Calculated properties

1. monoclinic SrGe3Cl8 in #8: r²SCAN+rVV10 electron effective mass me* along the b direction 0.30 mₑ, conduction-band effective mass at 9° from the normal to the (001) plane 4.7 mₑ, electron m* at 9° relative to the a axis 25 mₑ
2. orthorhombic TeO3 (tellurium trioxide) in #62: r²SCAN ΔE(VB1–VB2) 0.00 eV
3. triclinic Mn3O5 in #2: r²SCAN+U Bader volume averaged over Mn sites 7.6 Å³, Bader volume averaged over O sites 12.0 Å³
4. C16H24Cl6N2Pt in P-1: r²SCAN+rVV10 ΔEf -0.28 eV atom⁻¹
5. monoclinic Na2PdRh2Se6 in #12: r²SCAN+SOC spin-splitting energy ΔE (VB) 0.00 meV, valence-band spin-splitting coefficient α 0.00 eV Å, spin-splitting energy ΔE (CB) 0.00 meV, spin-splitting coefficient αCB 0.00 eV Å
6. triclinic Ni13Pt2 in #2: r²SCAN net magnetic moment μ 0.70 μ_B/atom
7. trigonal SrZn2N2 in #164: r²SCAN absolute value of the nuclear quadrupole coupling constant of zinc 7.30 MHz, highest Zn NQR frequency 2.19 MHz, electric field gradient Vzz at N -0.55 ×10²¹ V/m², asymmetry parameter of the electric field gradient at N 0.00, absolute value of the nuclear quadrupole coupling constant of nitrogen 0.271 MHz, highest N NQR frequency 0.203 MHz
8. RhIrPt2 in R3m: r²SCAN imaginary part of the interband dielectric function at 0.5 eV 200, imaginary part of the interband dielectric function at 0.75 eV 125, imaginary part of the interband dielectric function at 1 eV 76, imaginary part of the interband dielectric function at 1.25 eV 46, imaginary part of the interband dielectric function at 1.5 eV 33, imaginary part of the interband dielectric function at 2 eV 28
9. tetragonal CsAcTa2O7 in #123: r²SCAN per-atom electron population of the occupied Cs(5p) states 6.0, occupied Cs 5p band center relative to the valence band maximum -6.21 eV, per-atom electron population of the occupied Ac(6d) states 1.0, occupied Ac 6d band center relative to the valence band maximum -2.65 eV, per-atom electron population of the occupied Ac(5f) states 0.4, occupied Ac 5f band center relative to the valence band maximum -2.20 eV
10. tetragonal Y2Ni3Ga4Al in #115: r²SCAN imaginary part of the interband dielectric function at 0.5 eV 69, imaginary part of the interband dielectric function at 0.75 eV 45, imaginary part of the interband dielectric function at 1 eV 28, imaginary part of the interband dielectric function at 1.25 eV 21, imaginary part of the interband dielectric function at 1.5 eV 17, imaginary part of the interband dielectric function at 2 eV 13
11. monoclinic Sr2GaSnN in #11: r²SCAN+rVV10 single-crystal elastic constant C46 4.0 GPa
12. monoclinic Mn2Au8Ga in #12: r²SCAN PDOS(EF) of manganese 3d orbitals per eV per atom of Mn 0.28, PDOS(EF) of gold 5d orbitals per eV per atom of Au 0.070, PDOS(EF) of gallium 4s orbitals per eV per atom of Ga 0.11, PDOS(EF) of gallium 4p orbitals per eV per atom of Ga 0.41